Calculated properties

We ran r²SCAN+rVV10 on rutile TiO2 with 7 Sn for Ti in 8 formula units (one quasi-random cell, stress-free, space group Immm, the ideal rutile cell's axes a ≤ b) (remark: this method missed its lab check; undoped rutile TiO2 comes out much too soft) and found that its frequency of the a-polarised soft phonon is 237 cm⁻¹, its soft-mode frequency ωs in the b direction is 237 cm⁻¹, its soft-mode frequency (E ∥ c) is 407 cm⁻¹, its a-axis soft-mode contribution normalized to the a-axis ionic dielectric constant is 0.29, its soft-mode share of the b-axis lattice permittivity is 0.29 and its soft-mode fraction of the ionic dielectric tensor component ε_ion,cc is 0.81.